Simulation summary

With MACE-MPA-0 (machine-learned potential), we obtain for a Li dopant on an Al site (Li_Al) in trigonal AlCo2Si2 in P-3m1 (1 out of 6) an energy of substitution of 0.99 eV.

Calculations on monoclinic O10Os3P2Ru in C2/m with PBEsol+DMFT yield a largest lasting magnetic moment of any d shell in the paramagnetic regime of 0.044 μ_B, a largest instantaneous d-electron local moment of 1.049 μ_B and a quasiparticle mass enhancement of 1.033.

With DFT-PBEsol, we obtain for Ge substituting for O (site 2 of 2) in ramsdellite TiO2 in Pnma (1 in 16) an energy of substitution of 6.46 eV.

With HSE06+D3, we obtain for a two-dimensional structure of rhombohedral ordered In0.875Ga0.125Se in R3m (2 monolayers) an average nearest-neighbor distance ⟨dNN⟩ of 2.594 angstrom, a separation of the outermost nuclei along the surface normal of 13.90 angstrom and a mean interlayer spacing ⟨d⟩ of 8.493 angstrom.